Simulation summary

Compound, Symmetry, Method, Result
TcHICl6, P1, HSE06 hybrid DFT, calculated band-gap energy 2.50 eV
Sc6Rh7Ga16, Fm-3m, r2SCAN meta-GGA, R at λ = 450 nm 44 %; R at λ = 550 nm 52 %; R at λ = 633 nm 50 %; R at λ = 650 nm 50 %
Ni2IrInB, P4/mmm, r2SCAN meta-GGA, calculated band-gap energy 0.00 eV
Ti2Mn2CoIrSi2, P-4m2, r2SCAN meta-GGA, mean net atomic charge of Ti from Bader analysis 1.38 e; mean net atomic charge of Mn from Bader analysis -0.13 e; mean net atomic charge of Co from Bader analysis -0.78 e; mean net atomic charge of Ir from Bader analysis -1.81 e; mean net atomic charge of Si from Bader analysis 0.04 e
InBr2, Pnna, r2SCAN+rVV10, 11 component of the elastic stiffness tensor in Voigt notation 27.8 GPa; 12 component of the elastic stiffness tensor in Voigt notation 12.4 GPa; 13 component of the elastic stiffness tensor in Voigt notation 11.6 GPa; 22 component of the elastic stiffness tensor in Voigt notation 21.2 GPa; 23 component of the elastic stiffness tensor in Voigt notation 9.4 GPa; 33 component of the elastic stiffness tensor in Voigt notation 25.8 GPa
La4RhPd, P4/mcc, r2SCAN meta-GGA, average QTAIM atomic volume of La 29.1 Å³; average QTAIM atomic volume of Rh 27.7 Å³; average QTAIM atomic volume of Pd 28.7 Å³
C2H5N4O3PZn, P21/c, r2SCAN+rVV10, "in-plane effective electron mass m*e,∥ 8.9 m_0; density of states effective mass for electrons 11 m_0; effective density of states in the conduction band at room temperature 9e+20 per cm³; energy of the next conduction band above the lowest one 0.00 eV; hole eff. mass 22 m_0; intralayer hole effective mass 30 m_0"
SrPd3Rh4O12, Im-3, r2SCAN meta-GGA, magnetisation μ0M 0.11 T; P(EF) -69 %